TlCrO2Cl2 [#25], spins ferromagnetic by r2SCAN+rVV10 → average electron effective mass 0.51 m0
LaClAt2 [#160], +2% biaxial strain in the (0001) plane by HSE06+D3 → average electron effective mass 0.76 m0
AgBC4As4 [#215] by HSE06 → average electron effective mass 1.72 m0
Pb4S3Te [#12], -0.75% uniaxial strain along [100] by PBEsol (remark: doubtful: the gap is so narrow that the bands may be inverted) → average electron effective mass 0.12 m0